First-principles data

crystal & symmetry & case & theory & remark & highest zone-center phonon frequency [cm⁻¹] \\
\hline
cubic Ti$_3$Ag & Pm$\bar{3}$n & -3% equibiaxial strain in (001) & HSE06 & without LO-TO splitting & 327 \\